compound, theory, remark, segregation energy relative to the same defect in bulk CoSi₂ (negative = favourable) [eV]
diffusion of the pair of substitutional S and a vacancy on Si sites along the Σ11 (113)[1-10] symmetric tilt grain boundary in fluorite CoSi2, RPBE, not checked against measurements, -1.33